Calculated properties

## Ca-Zn-Ga compound CaZn2Ga2 [I4/mmm]
r2SCAN meta-GGA results
density ρ: 5.48 g/cc
energy above the convex hull of competing phases: -15 meV per atom
E_coh per atom: 2.55 eV/atom
DOS at the Fermi level: 0.31 per eV per atom

## BiHgOSeF [P4/nmm]
optB86b-vdW results
net spin moment: 0.00 Bohr magnetons per atom

## calcium thulium nickel germanide (CaTmNiGe3) [Cmmm], compare: mixture
LDA against the same mixture results
ΔE_LDA vs. competing-phase mixture: 60 meV per atom

## AsN3S20Cl4 [Pm]
r2SCAN+D4 results
net spin moment: 0.00 Bohr magnetons per atom

## Ho-In compound Ho5In3 [I4/mcm]
anisotropic Eliashberg theory in r2SCAN results
anisotropic Eliashberg Tc (r2SCAN): 0.8 K

## yttrium bismuth selenide (YBiSe3) [P2_1/m]
r2SCAN+rVV10 results
calculated bandgap: 1.52 eV

## cesium silver selenide (CsAgSe) [P4/nmm]
HSEsol results
calculated bandgap: 1.56 eV

## Y-Sc-Pt compound YScPt [Pnma]
r2SCAN meta-GGA results
heat of formation: -1.06 eV/atom

## Pd6Si2P [P-6]
r2SCAN meta-GGA results
heat of formation: -0.63 eV/atom

## ruthenium vanadium oxide (RuVO5) [Cmc2_1]
r2SCAN+U results
mean atomic volume: 14.9 Å³ per atom

## radium hafnium oxide (RaHfO3) [Pm-3m]
HSE06 hybrid DFT results
calculated smallest valence-to-conduction band separation at the same k-point: 5.25 eV

## lanthanum actinium nickel oxide (LaAcNiO4) [Cmc2_1]
r2SCAN meta-GGA results
mean atomic volume: 14.9 Å³ per atom